Calculated properties

dissociation of adsorbed CH₃C(CH₂)C(C)CH₂ into adsorbed CH₂C(C)C(CH₂)CH₂ and H on Ru(101̄5) by rev-vdW-DF2 (remark: this method missed its lab check) => forward activation barrier from the adsorbed reactant 0.74 eV